Relaxed structures from a DFT study of Si on Ag's site at the 1/2⟨110⟩ edge dislocation in Ag (Fm-3m)

They can include metastable forms and reference structures, such as a clean host or a free molecule. Learned potentials proposed many of the starting structures, and made any amorphous part.

The defect in the dipole's cell (Ag743Si), relaxed in PBEsol with the first 502 atoms held:
744
Lattice="44.7243 0 0 0.0742 28.0606 2.4825 0 0 9.93" pbc="T T T"
Ag 2.851 1.278 0.74
Ag 17.828 1.309 0.727
Ag 5.831 1.37 0.713
Ag 8.823 1.406 0.7
Ag 11.834 1.407 0.698
Ag 14.84 1.382 0.706
Ag 21.371 8.113 0.733
Ag 35.686 0.871 0.828
Ag 38.652 0.923 0.821
Ag 41.619 1.02 0.801
Ag 44.594 1.149 0.772
Ag 20.813 1.187 0.76
Ag 2.205 8.219 0.763
Ag 18.615 8.267 0.823
Ag 4.942 8.344 0.886
Ag 15.89 8.344 0.969
Ag 7.666 8.354 1.034
Ag 10.408 8.318 1.119
Ag 13.159 8.323 1.093
Ag 7.291 3.689 1.427
Ag 10.323 3.689 1.405
Ag 13.361 3.683 1.412
Ag 16.388 3.652 1.448
Ag 22.384 3.413 1.539
Ag 1.283 3.509 1.516
Ag 19.396 3.549 1.497
Ag 4.277 3.631 1.471
Ag 36.99 10.206 1.524
Ag 39.812 10.262 1.542
Ag 28.304 3.215 1.581
Ag 31.247 3.175 1.585
Ag 34.188 3.17 1.587
Ag 37.128 3.201 1.586
Ag 25.353 3.294 1.567
Ag 40.073 3.27 1.574
Ag 43.03 3.377 1.551
Ag 42.62 10.367 1.566
Ag 0.684 10.513 1.605
Ag 20.121 10.562 1.635
Ag 3.462 10.659 1.667
Ag 6.243 10.733 1.748
Ag 17.342 10.686 1.708
Ag 42.49 17.479 1.653
Ag 0.55 17.631 1.697
Ag 3.353 17.748 1.724
Ag 6.171 17.817 1.743
Ag 14.646 17.824 1.748
Ag 9.02 10.729 1.817
Ag 11.79 10.718 1.832
Ag 14.562 10.723 1.789
Ag 8.997 17.844 1.758
Ag 11.822 17.844 1.761
Ag 8.808 5.973 2.09
Ag 11.844 5.965 2.076
Ag 14.892 5.957 2.115
Ag 17.975 5.896 2.209
Ag 5.738 5.956 2.161
Ag 41.464 5.625 2.344
Ag 23.972 5.651 2.331
Ag 44.409 5.737 2.311
Ag 21.005 5.773 2.288
Ag 2.676 5.865 2.253
Ag 29.819 5.511 2.363
Ag 32.726 5.492 2.366
Ag 35.631 5.503 2.367
Ag 38.542 5.545 2.361
Ag 26.904 5.562 2.354
Ag 38.371 12.588 2.378
Ag 41.173 12.672 2.41
Ag 43.964 12.809 2.443
Ag 7.437 27.154 2.445
Ag 10.408 27.176 2.444
Ag 13.383 27.163 2.445
Ag 2.026 12.96 2.481
Ag 18.78 12.996 2.5
Ag 4.818 13.067 2.527
Ag 40.976 19.775 2.482
Ag 40.269 26.726 2.541
Ag 43.249 26.849 2.509
Ag 1.503 26.981 2.479
Ag 19.326 27.015 2.471
Ag 4.472 27.089 2.455
Ag 16.354 27.112 2.452
Ag 7.614 13.105 2.576
Ag 10.404 13.104 2.605
Ag 13.193 13.098 2.594
Ag 15.985 13.076 2.55
Ag 43.745 19.926 2.555
Ag 1.839 20.052 2.575
Ag 4.688 20.14 2.578
Ag 7.549 20.188 2.581
Ag 10.413 20.203 2.584
Ag 13.275 20.193 2.583
Ag 16.134 20.155 2.579
Ag 1.36 1.215 3.238
Ag 4.34 1.331 3.207
Ag 19.32 1.252 3.226
Ag 7.325 1.394 3.187
Ag 10.328 1.41 3.181
Ag 13.339 1.399 3.183
Ag 16.335 1.353 3.197
Ag 31.307 7.837 3.17
Ag 34.17 7.833 3.171
Ag 25.595 7.933 3.179
Ag 28.447 7.867 3.174
Ag 37.033 7.854 3.174
Ag 39.893 7.911 3.177
Ag 22.768 8.042 3.195
Ag 42.737 8.008 3.181
Ag 0.821 8.142 3.21
Ag 39.749 14.986 3.238
Ag 37.169 0.891 3.308
Ag 40.134 0.966 3.295
Ag 43.105 1.082 3.269
Ag 19.987 8.192 3.252
Ag 3.578 8.291 3.299
Ag 42.539 15.107 3.282
Ag 0.601 15.26 3.319
Ag 17.251 8.322 3.375
Ag 6.304 8.363 3.445
Ag 3.395 15.386 3.351
Ag 17.415 15.407 3.36
Ag 6.198 15.457 3.383
Ag 9.004 15.478 3.409
Ag 11.808 15.476 3.415
Ag 14.612 15.46 3.395
Ag 0.195 22.325 3.434
Ag 3.134 22.431 3.405
Ag 6.052 22.502 3.391
Ag 8.961 22.537 3.387
Ag 11.866 22.54 3.388
Ag 14.774 22.515 3.392
Ag 14.527 8.338 3.522
Ag 41.941 22.197 3.485
Ag 9.034 8.334 3.572
Ag 11.785 8.315 3.603
Ag 5.781 3.67 3.93
Ag 8.806 3.692 3.894
Ag 11.843 3.686 3.887
Ag 14.876 3.675 3.91
Ag 23.871 3.349 4.037
Ag 41.549 3.32 4.047
Ag 44.516 3.442 4.017
Ag 20.892 3.481 4.002
Ag 2.778 3.575 3.977
Ag 17.894 3.609 3.955
Ag 35.578 10.193 3.999
Ag 38.402 10.228 4.015
Ag 41.218 10.309 4.035
Ag 26.83 3.249 4.058
Ag 29.776 3.19 4.066
Ag 32.718 3.168 4.068
Ag 35.658 3.181 4.069
Ag 38.599 3.23 4.064
Ag 44.016 10.436 4.065
Ag 21.511 10.482 4.09
Ag 2.073 10.59 4.115
Ag 41.101 17.405 4.104
Ag 18.733 10.634 4.151
Ag 4.852 10.708 4.189
Ag 15.952 10.715 4.233
Ag 43.88 17.557 4.16
Ag 1.949 17.695 4.195
Ag 4.76 17.789 4.216
Ag 7.584 17.835 4.234
Ag 10.41 17.846 4.244
Ag 13.234 17.837 4.239
Ag 16.056 17.802 4.22
Ag 43.327 24.556 4.23
Ag 1.575 24.684 4.197
Ag 4.529 24.784 4.176
Ag 7.472 24.844 4.168
Ag 16.298 24.805 4.175
Ag 10.412 24.866 4.168
Ag 13.353 24.854 4.169
Ag 7.633 10.738 4.27
Ag 10.406 10.721 4.314
Ag 13.175 10.72 4.3
Ag 40.337 24.427 4.273
Ag 16.433 5.937 4.64
Ag 7.278 5.972 4.6
Ag 10.327 5.968 4.559
Ag 13.363 5.963 4.571
Ag 19.499 5.839 4.736
Ag 4.199 5.92 4.693
Ag 28.363 5.532 4.842
Ag 31.273 5.498 4.847
Ag 34.178 5.494 4.849
Ag 37.086 5.52 4.848
Ag 25.441 5.602 4.827
Ag 40.001 5.581 4.837
Ag 22.495 5.708 4.795
Ag 42.932 5.678 4.812
Ag 1.173 5.801 4.769
Ag 39.773 12.623 4.877
Ag 42.57 12.736 4.909
Ag 0.633 12.886 4.944
Ag 2.988 27.04 4.948
Ag 5.954 27.127 4.931
Ag 14.869 27.143 4.93
Ag 17.839 27.069 4.942
Ag 8.922 27.17 4.926
Ag 11.896 27.174 4.927
Ag 3.421 13.022 4.986
Ag 17.383 13.045 5.007
Ag 6.216 13.094 5.035
Ag 42.354 19.851 5.01
Ag 38.779 26.68 5.037
Ag 41.759 26.784 5.008
Ag 44.739 26.916 4.976
Ag 9.01 13.107 5.078
Ag 11.798 13.101 5.087
Ag 14.588 13.092 5.058
Ag 0.425 19.994 5.052
Ag 3.261 20.101 5.06
Ag 6.118 20.168 5.062
Ag 8.981 20.199 5.065
Ag 11.844 20.201 5.067
Ag 14.705 20.178 5.064
Ag 44.594 1.149 5.736
Ag 20.813 1.187 5.725
Ag 2.851 1.278 5.705
Ag 17.828 1.309 5.692
Ag 5.831 1.37 5.678
Ag 8.823 1.406 5.665
Ag 11.834 1.407 5.663
Ag 14.84 1.382 5.671
Ag 29.877 7.848 5.654
Ag 32.739 7.832 5.652
Ag 35.602 7.84 5.655
Ag 27.019 7.895 5.659
Ag 38.464 7.878 5.658
Ag 24.177 7.982 5.667
Ag 41.318 7.954 5.66
Ag 21.371 8.113 5.698
Ag 44.147 8.07 5.673
Ag 2.206 8.219 5.728
Ag 41.145 15.039 5.744
Ag 35.686 0.87 5.793
Ag 38.651 0.923 5.786
Ag 41.619 1.02 5.766
Ag 18.615 8.267 5.788
Ag 43.932 15.184 5.784
Ag 1.997 15.329 5.818
Ag 4.796 15.429 5.849
Ag 4.942 8.344 5.851
Ag 15.89 8.344 5.934
Ag 16.013 15.44 5.86
Ag 7.601 15.472 5.88
Ag 10.407 15.479 5.898
Ag 13.21 15.471 5.89
Ag 43.437 22.262 5.939
Ag 1.668 22.382 5.9
Ag 4.594 22.471 5.879
Ag 7.507 22.523 5.871
Ag 10.414 22.542 5.87
Ag 13.32 22.531 5.872
Ag 16.231 22.489 5.879
Ag 7.666 8.354 5.999
Ag 40.428 22.137 6.005
Ag 10.408 8.318 6.084
Ag 13.159 8.323 6.058
Ag 4.277 3.631 6.436
Ag 7.291 3.689 6.392
Ag 10.324 3.689 6.37
Ag 13.361 3.683 6.378
Ag 16.388 3.652 6.413
Ag 28.304 3.215 6.546
Ag 25.353 3.294 6.532
Ag 40.073 3.27 6.54
Ag 22.384 3.413 6.504
Ag 43.03 3.377 6.516
Ag 1.283 3.509 6.481
Ag 19.396 3.549 6.462
Ag 36.99 10.206 6.489
Ag 39.812 10.262 6.507
Ag 42.62 10.367 6.531
Ag 31.247 3.175 6.55
Ag 34.188 3.17 6.552
Ag 37.128 3.201 6.55
Ag 0.684 10.512 6.57
Ag 20.121 10.562 6.6
Ag 3.462 10.659 6.632
Ag 42.49 17.479 6.618
Ag 8.942 24.859 6.65
Ag 6.243 10.733 6.713
Ag 17.343 10.687 6.673
Ag 0.55 17.631 6.662
Ag 3.353 17.748 6.689
Ag 6.171 17.817 6.708
Ag 8.997 17.844 6.723
Ag 11.822 17.844 6.725
Ag 14.646 17.824 6.713
Ag 41.834 24.489 6.733
Ag 0.092 24.622 6.695
Ag 3.054 24.738 6.667
Ag 6.001 24.819 6.653
Ag 14.825 24.834 6.654
Ag 17.773 24.765 6.664
Ag 11.883 24.864 6.651
Ag 9.02 10.73 6.781
Ag 11.79 10.718 6.797
Ag 14.563 10.723 6.754
Ag 11.843 5.965 7.041
Ag 5.738 5.956 7.126
Ag 8.807 5.973 7.055
Ag 14.893 5.957 7.08
Ag 2.676 5.865 7.218
Ag 17.974 5.896 7.174
Ag 29.819 5.511 7.328
Ag 32.726 5.492 7.331
Ag 35.631 5.503 7.332
Ag 38.542 5.546 7.326
Ag 26.904 5.562 7.319
Ag 41.464 5.625 7.309
Ag 23.972 5.651 7.296
Ag 44.409 5.737 7.276
Ag 21.005 5.773 7.252
Ag 38.371 12.589 7.343
Ag 41.173 12.673 7.375
Ag 43.964 12.809 7.408
Ag 2.026 12.96 7.446
Ag 40.976 19.775 7.447
Ag 1.503 26.981 7.444
Ag 19.326 27.015 7.436
Ag 4.472 27.089 7.42
Ag 16.354 27.112 7.416
Ag 7.437 27.154 7.41
Ag 10.408 27.176 7.409
Ag 13.383 27.163 7.411
Ag 18.78 12.996 7.465
Ag 4.818 13.067 7.492
Ag 7.614 13.105 7.541
Ag 15.985 13.076 7.515
Ag 43.745 19.926 7.52
Ag 1.839 20.052 7.54
Ag 4.688 20.14 7.543
Ag 7.549 20.188 7.546
Ag 10.413 20.203 7.549
Ag 13.275 20.193 7.548
Ag 16.134 20.155 7.544
Ag 40.269 26.726 7.506
Ag 43.249 26.849 7.474
Ag 10.404 13.104 7.57
Ag 13.192 13.098 7.559
Ag 10.327 1.41 8.146
Ag 13.339 1.398 8.148
Ag 31.307 7.837 8.135
Ag 34.17 7.833 8.136
Ag 25.595 7.933 8.144
Ag 28.447 7.867 8.139
Ag 37.033 7.854 8.139
Ag 39.893 7.911 8.141
Ag 42.737 8.008 8.146
Ag 43.105 1.082 8.234
Ag 1.36 1.215 8.203
Ag 4.34 1.331 8.172
Ag 19.32 1.252 8.191
Ag 7.325 1.394 8.152
Ag 16.335 1.353 8.162
Ag 22.768 8.043 8.16
Ag 0.821 8.142 8.175
Ag 19.987 8.192 8.217
Ag 39.749 14.986 8.203
Ag 42.539 15.107 8.247
Ag 37.169 0.891 8.273
Ag 40.134 0.966 8.26
Ag 3.578 8.291 8.264
Ag 17.251 8.322 8.34
Ag 0.601 15.26 8.284
Ag 3.395 15.386 8.316
Ag 17.414 15.407 8.325
Ag 6.198 15.457 8.348
Ag 6.304 8.363 8.41
Ag 9.004 15.478 8.374
Ag 11.808 15.476 8.38
Ag 14.612 15.46 8.36
Ag 41.941 22.198 8.45
Ag 0.196 22.325 8.399
Ag 3.134 22.43 8.37
Ag 6.052 22.502 8.356
Ag 8.961 22.537 8.352
Ag 11.866 22.54 8.353
Ag 14.774 22.515 8.357
Ag 9.034 8.333 8.537
Ag 14.527 8.338 8.487
Ag 11.785 8.315 8.568
Ag 2.778 3.575 8.942
Ag 17.894 3.609 8.92
Ag 5.782 3.67 8.895
Ag 8.805 3.692 8.86
Ag 11.843 3.686 8.852
Ag 14.877 3.675 8.874
Ag 26.83 3.249 9.023
Ag 29.776 3.19 9.031
Ag 32.718 3.168 9.033
Ag 35.658 3.181 9.034
Ag 38.599 3.23 9.029
Ag 23.871 3.349 9.002
Ag 41.55 3.319 9.012
Ag 44.516 3.442 8.982
Ag 20.893 3.481 8.967
Ag 35.578 10.193 8.964
Ag 38.402 10.228 8.98
Ag 41.218 10.309 9
Ag 44.016 10.436 9.03
Ag 21.51 10.483 9.055
Ag 2.073 10.59 9.08
Ag 18.732 10.634 9.116
Ag 41.101 17.405 9.068
Ag 43.88 17.557 9.124
Ag 4.529 24.783 9.141
Ag 7.472 24.844 9.133
Ag 16.298 24.805 9.14
Ag 10.413 24.866 9.133
Ag 13.353 24.854 9.134
Ag 4.852 10.708 9.154
Ag 7.633 10.737 9.235
Ag 15.952 10.715 9.198
Ag 1.949 17.695 9.159
Ag 4.761 17.789 9.18
Ag 7.584 17.835 9.198
Ag 10.41 17.847 9.208
Ag 13.234 17.837 9.203
Ag 16.056 17.802 9.184
Ag 40.337 24.427 9.238
Ag 43.327 24.556 9.195
Ag 1.575 24.684 9.162
Ag 10.405 10.721 9.279
Ag 13.175 10.721 9.265
Ag 10.328 5.968 9.524
Ag 13.363 5.963 9.535
Ag 16.434 5.937 9.606
Ag 7.278 5.973 9.566
Ag 1.173 5.801 9.734
Ag 19.5 5.839 9.701
Ag 4.199 5.92 9.658
Ag 28.363 5.532 9.807
Ag 31.273 5.498 9.812
Ag 34.178 5.494 9.814
Ag 37.086 5.52 9.813
Ag 25.441 5.602 9.792
Ag 40.001 5.581 9.802
Ag 22.495 5.708 9.76
Ag 42.932 5.678 9.777
Ag 39.773 12.623 9.842
Ag 42.57 12.736 9.874
Ag 0.633 12.886 9.909
Ag 44.739 26.916 9.94
Ag 2.988 27.04 9.912
Ag 5.954 27.127 9.895
Ag 14.869 27.143 9.894
Ag 17.839 27.069 9.906
Ag 8.921 27.17 9.89
Ag 11.896 27.174 9.892
Ag 3.421 13.022 9.951
Ag 17.383 13.045 9.972
Ag 6.216 13.094 10
Ag 9.01 13.106 10.043
Ag 14.588 13.092 10.023
Ag 42.354 19.851 9.974
Ag 0.425 19.994 10.016
Ag 3.261 20.101 10.024
Ag 6.118 20.168 10.026
Ag 8.981 20.199 10.029
Ag 11.844 20.201 10.031
Ag 14.705 20.178 10.028
Ag 38.779 26.68 10.001
Ag 41.759 26.784 9.972
Ag 11.798 13.101 10.052
Ag 29.877 7.848 10.619
Ag 32.739 7.832 10.617
Ag 35.602 7.84 10.62
Ag 27.019 7.895 10.624
Ag 38.464 7.878 10.623
Ag 24.177 7.982 10.632
Ag 41.318 7.954 10.625
Ag 44.147 8.07 10.638
Ag 41.145 15.039 10.708
Ag 43.932 15.184 10.748
Ag 1.997 15.329 10.782
Ag 4.796 15.429 10.813
Ag 16.014 15.439 10.824
Ag 7.601 15.472 10.844
Ag 4.595 22.471 10.843
Ag 7.507 22.523 10.835
Ag 10.414 22.542 10.834
Ag 13.32 22.531 10.836
Ag 16.231 22.489 10.843
Ag 10.406 15.479 10.862
Ag 13.21 15.471 10.854
Ag 43.437 22.262 10.903
Ag 1.668 22.382 10.864
Ag 40.428 22.137 10.969
Ag 3.054 24.739 11.631
Ag 6.002 24.819 11.617
Ag 14.825 24.834 11.618
Ag 17.773 24.765 11.628
Ag 8.943 24.859 11.614
Ag 11.883 24.864 11.615
Ag 41.834 24.489 11.697
Ag 0.092 24.622 11.659
Ag 26.77 0.941 0.813
Ag 29.734 0.875 0.825
Ag 32.703 0.853 0.823
Ag 23.8 1.05 0.788
Ag 28.517 10.219 1.531
Ag 31.339 10.193 1.514
Ag 34.164 10.189 1.512
Ag 25.702 10.288 1.554
Ag 22.903 10.408 1.585
Ag 39.712 17.346 1.582
Ag 25.825 17.364 1.611
Ag 23.059 17.526 1.666
Ag 20.274 17.668 1.703
Ag 17.467 17.769 1.727
Ag 29.996 19.711 2.141
Ag 32.763 19.721 2.134
Ag 35.515 19.692 2.2
Ag 32.761 12.556 2.338
Ag 35.566 12.558 2.349
Ag 38.245 19.676 2.343
Ag 27.155 12.609 2.388
Ag 29.957 12.568 2.354
Ag 24.356 12.707 2.424
Ag 27.305 19.658 2.406
Ag 21.568 12.857 2.46
Ag 24.595 19.815 2.518
Ag 25.299 26.743 2.522
Ag 22.305 26.887 2.498
Ag 21.818 19.965 2.564
Ag 18.99 20.079 2.576
Ag 31.255 26.614 2.562
Ag 34.282 26.627 2.567
Ag 37.285 26.649 2.561
Ag 28.271 26.652 2.551
Ag 34.163 14.928 3.149
Ag 28.583 14.947 3.196
Ag 31.374 14.931 3.156
Ag 36.954 14.933 3.185
Ag 28.253 0.904 3.304
Ag 31.22 0.86 3.307
Ag 34.195 0.857 3.307
Ag 25.285 0.994 3.286
Ag 22.306 1.119 3.257
Ag 25.787 15.006 3.253
Ag 23.002 15.154 3.292
Ag 20.213 15.301 3.328
Ag 20.622 22.358 3.427
Ag 17.689 22.453 3.402
Ag 26.635 22.104 3.537
Ag 23.587 22.236 3.472
Ag 29.72 22.059 3.639
Ag 35.817 22.061 3.647
Ag 38.895 22.092 3.568
Ag 32.778 22.07 3.677
Ag 32.778 17.313 3.921
Ag 35.546 17.301 3.945
Ag 27.107 10.248 4.024
Ag 29.927 10.203 4.003
Ag 32.751 10.188 3.994
Ag 27.225 17.317 4.048
Ag 30.005 17.311 3.95
Ag 38.323 17.31 4.022
Ag 24.3 10.341 4.051
Ag 24.451 17.448 4.127
Ag 21.673 17.602 4.17
Ag 18.874 17.724 4.2
Ag 25.216 24.456 4.246
Ag 22.218 24.596 4.219
Ag 19.249 24.716 4.191
Ag 31.243 24.339 4.332
Ag 34.294 24.345 4.34
Ag 28.217 24.358 4.3
Ag 37.326 24.352 4.316
Ag 31.398 19.717 4.608
Ag 34.15 19.711 4.638
Ag 31.359 12.557 4.826
Ag 34.163 12.553 4.823
Ag 36.969 12.568 4.845
Ag 28.682 19.677 4.767
Ag 36.885 19.675 4.75
Ag 25.754 12.648 4.891
Ag 28.555 12.582 4.853
Ag 22.962 12.781 4.924
Ag 39.609 19.711 4.902
Ag 20.175 12.933 4.962
Ag 25.975 19.743 4.965
Ag 23.217 19.895 5.033
Ag 29.764 26.631 5.047
Ag 32.771 26.619 5.047
Ag 35.787 26.632 5.049
Ag 26.782 26.702 5.024
Ag 23.801 26.818 4.992
Ag 20.813 26.955 4.966
Ag 20.409 20.027 5.058
Ag 17.565 20.121 5.061
Ag 32.77 14.926 5.629
Ag 35.558 14.926 5.646
Ag 29.98 14.93 5.653
Ag 27.184 14.965 5.71
Ag 38.352 14.95 5.694
Ag 26.771 0.943 5.779
Ag 29.737 0.877 5.789
Ag 32.706 0.854 5.789
Ag 23.795 1.055 5.756
Ag 24.396 15.08 5.756
Ag 21.61 15.231 5.794
Ag 18.816 15.362 5.827
Ag 22.097 22.3 5.928
Ag 19.153 22.409 5.895
Ag 25.089 22.176 5.973
Ag 28.159 22.078 6.072
Ag 34.295 22.064 6.148
Ag 37.353 22.068 6.097
Ag 31.246 22.06 6.151
Ag 31.394 17.303 6.407
Ag 34.162 17.307 6.407
Ag 28.517 10.222 6.495
Ag 31.338 10.194 6.48
Ag 34.164 10.189 6.478
Ag 25.702 10.29 6.521
Ag 28.62 17.296 6.471
Ag 36.933 17.298 6.463
Ag 39.713 17.346 6.548
Ag 22.904 10.411 6.552
Ag 25.847 17.383 6.575
Ag 23.068 17.529 6.635
Ag 20.279 17.669 6.67
Ag 17.468 17.769 6.693
Ag 23.711 24.53 6.715
Ag 20.73 24.659 6.686
Ag 29.725 24.327 6.81
Ag 32.767 24.34 6.821
Ag 35.812 24.343 6.815
Ag 26.706 24.411 6.754
Ag 38.834 24.379 6.777
Ag 30.056 19.676 7.146
Ag 32.779 19.716 7.098
Ag 35.52 19.692 7.169
Ag 29.957 12.572 7.322
Ag 32.759 12.56 7.305
Ag 35.565 12.559 7.314
Ag 38.246 19.677 7.311
Ag 27.156 12.613 7.357
Ag 24.359 12.715 7.39
Ag 21.569 12.859 7.425
Ag 27.372 19.707 7.397
Ag 24.619 19.825 7.484
Ag 21.83 19.967 7.535
Ag 18.994 20.079 7.544
Ag 31.264 26.618 7.53
Ag 34.28 26.622 7.532
Ag 37.285 26.648 7.527
Ag 28.274 26.657 7.522
Ag 25.288 26.76 7.494
Ag 22.304 26.888 7.462
Ag 31.369 14.947 8.123
Ag 34.16 14.931 8.115
Ag 22.304 1.12 8.224
Ag 36.953 14.933 8.151
Ag 25.792 15.028 8.219
Ag 28.583 14.957 8.167
Ag 28.254 0.903 8.268
Ag 31.219 0.86 8.272
Ag 34.193 0.856 8.272
Ag 25.286 0.991 8.251
Ag 23.003 15.158 8.258
Ag 20.214 15.302 8.293
Ag 23.584 22.24 8.43
Ag 20.622 22.358 8.392
Ag 17.689 22.452 8.367
Ag 38.894 22.093 8.534
Ag 26.573 22.15 8.482
Ag 29.681 21.999 8.613
Ag 32.772 22.063 8.631
Ag 35.815 22.063 8.613
Ag 29.992 17.34 8.934
Ag 32.765 17.325 8.883
Ag 35.539 17.303 8.911
Ag 27.108 10.248 8.989
Ag 29.928 10.203 8.968
Ag 32.751 10.19 8.958
Ag 24.301 10.344 9.016
Ag 38.319 17.311 8.987
Ag 27.239 17.351 9.019
Ag 24.462 17.459 9.09
Ag 21.679 17.604 9.136
Ag 18.876 17.725 9.163
Ag 25.198 24.471 9.227
Ag 22.215 24.596 9.184
Ag 19.248 24.715 9.156
Ag 28.218 24.338 9.263
Ag 31.228 24.318 9.291
Ag 34.289 24.341 9.304
Ag 37.326 24.353 9.281
Ag 31.336 19.734 9.597
Ag 34.12 19.713 9.603
Si 28.696 19.639 9.718
Ag 36.872 19.674 9.715
Ag 28.556 12.582 9.82
Ag 31.359 12.562 9.791
Ag 34.163 12.557 9.787
Ag 36.969 12.568 9.81
Ag 25.755 12.653 9.855
Ag 22.961 12.779 9.887
Ag 20.175 12.932 9.927
Ag 39.604 19.711 9.866
Ag 26.065 19.767 9.906
Ag 20.812 26.954 9.931
Ag 23.26 19.899 9.995
Ag 20.425 20.027 10.021
Ag 17.57 20.121 10.025
Ag 29.764 26.628 10.007
Ag 32.764 26.613 10.01
Ag 35.784 26.63 10.013
Ag 26.787 26.694 9.989
Ag 23.793 26.823 9.963
Ag 29.979 14.939 10.619
Ag 32.768 14.933 10.594
Ag 35.557 14.928 10.61
Ag 27.186 14.974 10.672
Ag 38.352 14.951 10.659
Ag 24.392 15.075 10.719
Ag 21.607 15.23 10.757
Ag 18.816 15.361 10.791
Ag 22.1 22.296 10.892
Ag 19.154 22.407 10.86
Ag 28.169 21.966 10.997
Ag 25.084 22.164 10.95
Ag 31.282 22.083 11.121
Ag 34.293 22.065 11.113
Ag 37.352 22.067 11.061
Ag 28.616 17.312 11.443
Ag 31.396 17.31 11.385
Ag 34.159 17.311 11.371
Ag 36.932 17.298 11.427
Ag 26.731 24.364 11.711
Ag 38.834 24.379 11.743
Ag 23.709 24.524 11.685
Ag 20.731 24.658 11.651
Ag 29.704 24.313 11.757
Ag 35.812 24.344 11.778
Ag 32.776 24.352 11.79
